Computed values

When L1₁-ordered PtCu (at p = 9 GPa) is calculated with MACE-MPA-0 (machine-learned potential), the lowest optical phonon at the zone centre (negative if imaginary) is 111.0 cm⁻¹.

When Ti7AlN2 (space group Fm-3m) is calculated with PBEsol+DMFT, the largest lasting moment of a d shell in the paramagnet is 0.533 μB, the largest instantaneous moment of a d shell is 1.711 μB and the mass enhancement of the quasiparticles is 1.321.

When TaAg2In (space group P4mm) is calculated with PET-OMAD-S (machine-learned potential), the volume is 17.7 Å³/atom.

When InGa2Al2P5 (space group I-4m2) is calculated with PET-OMAD-S (machine-learned potential) (remark: without LO-TO splitting), the top optical phonon is 446 cm-1.